Calculated properties

4H-carborundum, Ga–P defect pair (Ga_{Si}–P_{C}), 4H, q = 0, Cs symmetry by PBEsol at r²SCAN's lattice -> average distance between the defect P atom and 3 neighboring Si atoms 2.131 Å